{"compound": "Ge4S2SeTe", "space_group": "Pm", "system": "+3% biaxial strain in the (001) plane", "method": "HSE06@PBE", "calculated band-gap energy [eV]": 1.24}
{"compound": "ScZnAlO4", "space_group": "R3m", "system": "under biaxial strain of -3% in the (0001) plane, other dimensions fixed", "method": "DFT (PBEsol)", "calculated band-gap energy [eV]": 3.36}
{"compound": "Cd5ZnS5Se", "space_group": "P2", "system": "uniaxial [001] strain of +3%, laterally clamped", "method": "HSE06@PBE", "calculated band-gap energy [eV]": 1.83}
{"compound": "Sn2Si3", "space_group": "Cm", "system": "-1% biaxial strain in the (001) plane", "method": "PBE0@PBE", "remark": "doubtful: the step to a band edge, which was taken from another method's bands, may not hold here", "calculated band-gap energy [eV]": 1.33}
{"compound": "MnSnSe3", "space_group": "R3", "system": "[0001] axis strained uniaxially by +1%", "method": "hybrid DFT (HSE06)", "calculated band-gap energy [eV]": 0.00}
{"compound": "Pb2CdI6", "space_group": "P3m1", "method": "PBEsol+D3", "calculated band-gap energy [eV]": 1.73}
{"compound": "SnGe2S3", "space_group": "Immm", "method": "DFT (PBE)", "calculated band-gap energy [eV]": 0.00}
{"compound": "SnSi2", "space_group": "P3m1", "method": "hybrid DFT (HSE06)", "calculated band-gap energy [eV]": 0.55}
{"compound": "Al2NP", "space_group": "P-3m1", "method": "vdW-DF-cx", "calculated band-gap energy [eV]": 0.00}
{"compound": "YAlPAs", "space_group": "R3m", "method": "DFT (PBE)", "calculated band-gap energy [eV]": 1.43}
{"compound": "Pd5Al3", "space_group": "Pbam", "method": "DFT (PBE)", "calculated band-gap energy [eV]": 0.00}
{"compound": "Nb4C3Si", "space_group": "P63/mmc", "system": "[0001] axis strained uniaxially by -3%", "method": "DFT (PBEsol)", "calculated band-gap energy [eV]": 0.00}
{"compound": "ordered InP0.75As0.25", "space_group": "Amm2", "method": "HSE06@PBE", "calculated band-gap energy [eV]": 1.02}
{"compound": "ZrNbZn2", "space_group": "Amm2", "method": "DFT (PBEsol)", "calculated band-gap energy [eV]": 0.00}
{"compound": "Sn4Ge2Se3Te3", "space_group": "P3m1", "system": "+2.25% [0001]/[11-20] shear strain", "method": "r²SCAN+rVV10", "remark": "doubtful: the gap is so narrow that the bands may be crossed or inverted", "calculated band-gap energy [eV]": 0.05}
{"compound": "ZnP4", "space_group": "P41212", "method": "PBE0@PBE", "calculated band-gap energy [eV]": 1.94}